{"formula": "hydroxylated m-ZrO2(-111) at a bridging OH coverage of 4.5 nm⁻²", "case": "C atom (bonded to H and 2 C; one of 3 alike) of intact adsorbed pyridine, surface coverage 0.75 nm⁻²", "xc": "r2SCAN on r2SCAN+rVV10 geometries", "Bader charge of C (ground state) [e]": 0.06, "Bader charge of C (with the core hole, counting its charge) [e]": -1.24, "adsorbate's gain of Bader electrons with the core hole (which overstates the charge transfer)": 0.11, "range of the initial-state C 1s shifts over the like atoms (highest less lowest) [eV]": 0.36}
{"formula": "gaseous bis(ethylcyclopentadienyl)ruthenium (Ru(EtCp)2)", "case": "C atom (bonded to 3 C and Ru; one of 2 alike), free gas-phase molecule", "xc": "r2SCAN on r2SCAN+rVV10 geometries", "Bader charge of C (ground state) [e]": -0.14, "Bader charge of C (with the core hole, counting its charge) [e]": -1.19}
{"formula": "β-Si3N4(0001) with 6.0 NH2 and 6.0 NH per nm²", "case": "C atom (in C3H7Cl2Si; bonded to 3 H and C) of the adsorbed product of the step N-H* + Si(nPr)Cl3 → N-Si(nPr)Cl2* + HCl, coverage 0.67 per nm²", "xc": "r2SCAN on r2SCAN+rVV10 geometries", "remark": "the product may have lower forms", "Bader charge of C (ground state) [e]": 0.03, "Bader charge of C (with the core hole, counting its charge) [e]": -1.11, "adsorbate's gain of Bader electrons with the core hole (which overstates the charge transfer)": 0.07}
{"formula": "bare Mo(110)", "case": "C atom (in C2H6N; bonded to 3 H and N; one of 2 alike) of the adsorbed product of the step Ti(NMe2)4 → Ti(NMe2)3* + NMe2*, coverage 0.89 per nm²", "xc": "r2SCAN on r2SCAN+rVV10 geometries", "remark": "the product may have lower forms", "Bader charge of C (ground state) [e]": 0.31, "Bader charge of C (with the core hole, counting its charge) [e]": -0.77, "adsorbate's gain of Bader electrons with the core hole (which overstates the charge transfer)": 0.58, "range of the initial-state C 1s shifts over the like atoms (highest less lowest) [eV]": 0.24}
{"formula": "a-SiO2 functionalized with OH at 4.1 groups/nm²", "case": "C atom (in C2H8N, which has no bond to the surface; bonded to 3 H and N; one of 2 alike) of reacted HNMe2 (turned into C2H8N (with H from the slab, with no bond to the surface)), surface coverage 0.69 nm⁻²", "xc": "r2SCAN on r2SCAN+rVV10 geometries", "remark": "one small patch, and a learned potential made the glass; the surface is metastable, as it has a lower form; other products may be lower", "Bader charge of C (ground state) [e]": 0.28, "Bader charge of C (with the core hole, counting its charge) [e]": -0.81, "adsorbate's gain of Bader electrons with the core hole (which overstates the charge transfer)": 0.08, "range of the initial-state C 1s shifts over the like atoms (highest less lowest) [eV]": 0.14}
{"formula": "hydroxyl-covered (0001) face of alpha-Al2O3 bearing 15.3 bridged OH groups per square nanometre", "case": "C atom (bonded to 3 H and Al; one of 3 alike) of intact adsorbed AlMe3, surface coverage 0.73 nm⁻²", "xc": "r2SCAN on r2SCAN+rVV10 geometries", "Bader charge of C (ground state) [e]": -0.71, "Bader charge of C (with the core hole, counting its charge) [e]": -1.35, "adsorbate's gain of Bader electrons with the core hole (which overstates the charge transfer)": 0.08, "range of the initial-state C 1s shifts over the like atoms (highest less lowest) [eV]": 0.15}
{"formula": "Ru(0001) with a quarter monolayer of atomic oxygen adsorbed at hcp hollows in a (2×2) arrangement", "case": "C atom (bonded to O and Co, and to 3 Ru of the surface; one of 2 alike) of intact adsorbed CoCp(CO)2, surface coverage 0.99 nm⁻²", "xc": "r2SCAN on r2SCAN+rVV10 geometries", "Bader charge of C (ground state) [e]": 0.48, "Bader charge of C (with the core hole, counting its charge) [e]": -0.22, "adsorbate's gain of Bader electrons with the core hole (which overstates the charge transfer)": 1.10}
{"formula": "2×1-reconstructed Si(100) slab with both atoms of every dimer singly Cl-terminated", "case": "C atom (in C4H8O; bonded to H, O and C, and to Si of the surface) of reacted butanal (inserted into a surface Si-Si bond), surface coverage 0.85 nm⁻²", "xc": "r2SCAN on r2SCAN+rVV10 geometries", "remark": "other products may be lower", "Bader charge of C (ground state) [e]": -0.21, "Bader charge of C (with the core hole, counting its charge) [e]": -0.86, "adsorbate's gain of Bader electrons with the core hole (which overstates the charge transfer)": 0.38}
{"formula": "clean Ir(111) surface", "case": "C atom (in CH3Zn; bonded to 3 H and Zn) of reacted ZnMe2 (split into CH3Zn (on Ir) and CH3 (on Ir)), surface coverage 0.98 nm⁻²", "xc": "r2SCAN on r2SCAN+rVV10 geometries", "remark": "other products may be lower", "Bader charge of C (ground state) [e]": -0.37}
{"formula": "hydroxylated h-La2O3(0001) with 10.0 OH nm⁻²", "case": "C atom (in C6H18HfN3; bonded to 3 H and N; one of 6 alike) of the adsorbed product of the step O-H* + Hf(NMe2)4 → O-Hf(NMe2)3* + HNMe2, surface coverage 0.83 nm⁻²", "xc": "r2SCAN on r2SCAN+rVV10 geometries", "remark": "one of several forms of this termination; the surface is metastable, as it has a lower form; the product may have lower forms", "Bader charge of C (ground state) [e]": 0.41, "range of the initial-state C 1s shifts over the like atoms (highest less lowest) [eV]": 0.44}
{"formula": "bare, unpassivated amorphous InGaZnO4", "case": "C atom (bonded to 3 H and C) of intact adsorbed acetic acid, surface coverage 0.86 nm⁻²", "xc": "r2SCAN on r2SCAN+rVV10 geometries", "remark": "one small patch, and a learned potential made the glass; at best metastable, as a reacted form is lower", "Bader charge of C (ground state) [e]": -0.04, "Bader charge of C (with the core hole, counting its charge) [e]": -1.13, "adsorbate's gain of Bader electrons with the core hole (which overstates the charge transfer)": 0.11}
{"formula": "bixbyite In2O3", "sg": "Ia-3", "case": "C on O's site, charge +4, atom: C with 2 O at 1.29 to 1.30 Å and 1 In at 2.28 Å, part of the defect", "xc": "r²SCAN", "remark": "metastable, as the same atoms form a lower defect", "Bader charge of C (ground state) [e]": 1.20}
{"formula": "bare Cu(111)", "case": "C atom (bonded to 3 H and N; one of 3 alike) of intact adsorbed NMe3, coverage 1.14 per nm²", "xc": "r2SCAN on r2SCAN+rVV10 geometries", "Bader charge of C (ground state) [e]": 0.29, "Bader charge of C (with the core hole, counting its charge) [e]": -0.80, "adsorbate's gain of Bader electrons with the core hole (which overstates the charge transfer)": 0.35}
{"formula": "2H-WS2", "sg": "P63/mmc", "case": "complex formed by sulfur-site carbon and a sulfur vacancy (CS–VS), 2H polytype, at the measured lattice, charge 0, atom: C with 3 W at 1.97 Å, part of the defect", "xc": "r²SCAN", "Bader charge of C (ground state) [e]": -1.24}
{"formula": "clean NiSi(010) (Pnma setting, b the shortest axis)", "case": "C atom (in CH3; bonded to 3 H, and to Si of the surface; 1.9 Å above the adsorbate-free surface's top heavy atom) of reacted GaMe3 (split into CH3Ga (on Ni and Si) and 2 × CH3 (on Si)), surface coverage 0.89 nm⁻²", "xc": "r2SCAN on r2SCAN+rVV10 geometries", "remark": "the thin slab distorts; the surface is metastable, as it has a lower form; other products may be lower", "Bader charge of C (ground state) [e]": -0.67, "Bader charge of C (with the core hole, counting its charge) [e]": -1.42, "adsorbate's gain of Bader electrons with the core hole (which overstates the charge transfer)": 0.48}
{"formula": "hydroxylated monoclinic HfO2(-111) surface (2.3 terminal OH/nm², 2.3 bridging OH/nm²)", "case": "C atom (in CO2; bonded to 2 O, and to O of the surface) of reacted CO2 (turned into CHO3 (with OH from the slab, on Hf)), surface coverage 0.76 nm⁻²", "xc": "r2SCAN on r2SCAN+rVV10 geometries", "remark": "other products may be lower; less sure, as electrons probably drifted into a level that the hole pulls down", "Bader charge of C (with the core hole, counting its charge) [e]": 1.00, "adsorbate's gain of Bader electrons with the core hole (which overstates the charge transfer)": 0.87}
{"formula": "bare TiN(100)", "case": "C atom (bonded to 3 H and Si; one of 3 alike) of intact adsorbed trimethyl(pyrrolidino)silane, coverage 0.86 per nm²", "xc": "r2SCAN on r2SCAN+rVV10 geometries", "remark": "the hole is probably overscreened in this small cell", "Bader charge of C (with the core hole, counting its charge) [e]": -1.48, "adsorbate's gain of Bader electrons with the core hole (which overstates the charge transfer)": 0.55}
{"formula": "pristine CoSi2(111) terminated by a complete Si–Co–Si triple layer", "case": "C atom (bonded to 3 F and C; 2.9 Å above the adsorbate-free surface's top heavy atom) of intact adsorbed hexafluoroacetylacetone (enol), surface coverage 0.91 nm⁻²", "xc": "r2SCAN on r2SCAN+rVV10 geometries", "Bader charge of C (ground state) [e]": 1.84, "Bader charge of C (with the core hole, counting its charge) [e]": 0.85, "adsorbate's gain of Bader electrons with the core hole (which overstates the charge transfer)": 0.56}
{"formula": "gaseous tris(ethylcyclopentadienyl)yttrium (Y(EtCp)3)", "case": "C atom (bonded to 3 H and C; one of 3 alike), isolated molecule", "xc": "r2SCAN on r2SCAN+rVV10 geometries", "Bader charge of C (ground state) [e]": 0.09, "Bader charge of C (with the core hole, counting its charge) [e]": -1.09, "range of the initial-state C 1s shifts over the like atoms (highest less lowest) [eV]": 0.31}
{"formula": "clean (110) surface of RuAl", "case": "C atom (bonded to 3 H and N; one of 6 alike) of intact adsorbed ZrCp(NMe2)3, surface coverage 1.00 nm⁻²", "xc": "r2SCAN on r2SCAN+rVV10 geometries", "Bader charge of C (ground state) [e]": 0.35, "Bader charge of C (with the core hole, counting its charge) [e]": -0.78, "adsorbate's gain of Bader electrons with the core hole (which overstates the charge transfer)": 0.59, "range of the initial-state C 1s shifts over the like atoms (highest less lowest) [eV]": 0.44}
{"formula": "AlN(0001), with NH2 on three in four of the top Al atoms and NH3 on the rest", "case": "C atom (in C5HF6O2, which has no bond to the surface; bonded to 3 F and C; one of 2 alike) of reacted hexafluoroacetylacetone (enol) (split into C5HF6O2 (with no bond to the surface) and H (on N)), coverage 1.00 per nm²", "xc": "r2SCAN on r2SCAN+rVV10 geometries", "remark": "the slab has an unscreened polarization field; other products may be lower", "Bader charge of C (ground state) [e]": 1.81, "Bader charge of C (with the core hole, counting its charge) [e]": 0.90, "adsorbate's gain of Bader electrons with the core hole (which overstates the charge transfer)": 0.07}
{"formula": "an extra C atom in amorphous TaN", "case": "in one cell, at the most stable site, with nearby atoms Ta 2.15, Ta 2.17, Ta 2.18, Ta 2.20, Ta 2.22, Ta 2.35 Å away", "xc": "r²SCAN", "remark": "a learned potential made the glass", "Bader charge of C [e]": -1.86, "rough partial volume of C [Å³]": 6.2, "largest displacement of a host atom (one of N) [Å]": 0.26}
{"formula": "clean cubic TaN(100) in a distorted geometry", "case": "C atom (in CH3; bonded to 3 H, and to Ta of the surface; one of 2 alike) of reacted InMe3 (split into CH3In (on Ta) and 2 × CH3 (on Ta)), surface coverage 0.65 nm⁻²", "xc": "r2SCAN on r2SCAN+rVV10 geometries", "remark": "the thin slab distorts; the surface is metastable, as it has a lower form; other products may be lower", "Bader charge of C (ground state) [e]": -0.43, "Bader charge of C (with the core hole, counting its charge) [e]": -1.22, "adsorbate's gain of Bader electrons with the core hole (which overstates the charge transfer)": 0.58, "range of the initial-state C 1s shifts over the like atoms (highest less lowest) [eV]": 0.10}
{"formula": "Rh", "sg": "Fm-3m", "case": "interstitial carbon (C_i), most favorable position, C 6-fold coordinated by Rh", "xc": "r²SCAN", "Bader charge of C [e]": -0.56, "Bader volume of C [Å³]": 6.4}
{"formula": "4H-SiC", "case": "complex formed by silicon-site phosphorus and a silicon vacancy (PSi–VSi), 4H polytype, charge -3, on the Si site with 4 C at 1.88 to 1.89 Å and the Si site with 4 C at 1.89 to 1.90 Å", "xc": "r²SCAN", "Bader charge of C (one atom 1.2 Å from the defect's centre) [e]": -2.45, "Bader charge of C (one atom 2.1 Å from the defect's centre) [e]": -2.46, "Bader charge of C (mean over 2 atoms 2.6 Å from the defect's centre) [e]": -2.65, "Bader charge of Si (mean over 2 atoms 2.6 Å from the defect's centre) [e]": 2.75, "Bader charge of Si (mean over 2 atoms 2.7 Å from the defect's centre) [e]": 2.72, "Bader charge of C (mean over 2 atoms 3.0 Å from the defect's centre) [e]": -2.50}
{"formula": "bare (001) surface of C54-TiSi2", "case": "C atom (bonded to 2 H and C, and to Si and Ti of the surface; one of 2 alike) of intact adsorbed C2H4, surface coverage 0.64 nm⁻²", "xc": "r2SCAN on r2SCAN+rVV10 geometries", "remark": "the thin slab distorts; the surface is metastable, as it has a lower form", "Bader charge of C (ground state) [e]": -0.59, "Bader charge of C (with the core hole, counting its charge) [e]": -1.29, "adsorbate's gain of Bader electrons with the core hole (which overstates the charge transfer)": 0.51}
{"formula": "clean Co(0001) surface", "case": "C atom (bonded to 3 H and Si; one of 2 alike) of intact adsorbed SiMe2(NMe2)2, surface coverage 1.19 nm⁻²", "xc": "r2SCAN on r2SCAN+rVV10 geometries", "Bader charge of C (ground state) [e]": -0.82, "range of the initial-state C 1s shifts over the like atoms (highest less lowest) [eV]": 0.19}
{"formula": "bare Al(111)", "case": "C atom (in C2H6Si; bonded to 3 H and Si; one of 2 alike) of the adsorbed product of the step SiMe3* → SiMe2* + Me* (earlier: SiMe3(NMe2) dissociates at its bond to NMe2), coverage 0.91 per nm²", "xc": "r2SCAN on r2SCAN+rVV10 geometries", "remark": "the product may have lower forms", "Bader charge of C (ground state) [e]": -0.70, "Bader charge of C (with the core hole, counting its charge) [e]": -1.38, "adsorbate's gain of Bader electrons with the core hole (which overstates the charge transfer)": 0.57}
{"formula": "added carbon atom in amorphous Ta2N", "case": "in one cell, at the highest saddle of the easiest endless path, with nearby atoms Ta 2.00, Ta 2.03, Ta 2.18, Ta 2.42 Å away", "xc": "r²SCAN", "remark": "a learned potential made the glass", "Bader charge of C [e]": -1.59, "rough partial volume of C [Å³]": 3.2, "largest displacement of a host atom (one of Ta) [Å]": 0.77}